Within harmonic transition-state theory on RPBE//rev-vdW-DF2, the reaction Mo((CH3)3CN)2(N(CH3)2)2* + O* → Mo((CH3)3CN)2(CH3NCH2)(N(CH3)2)* + OH* on Mo(110) precovered with 9.1 O per nm² (1.75 nm² cell) (remark: the layer rearranges into a higher form than its reference, and a lower one may exist; may be too fast, as any rise to the separated fragments isn't counted) is found to have a log10(kf/s⁻¹) at 200 °C, per site at unit coverages of -1.5, a log10(kf/s⁻¹) at 300 °C, per site at unit coverages of 1.0 and a log10(kf/s⁻¹) at 400 °C, per site at unit coverages of 2.8.